compound, space group, method, average volume per atom [Å3/atom]
Li3NbO3, No. 31, DFT-r2SCAN, 9.3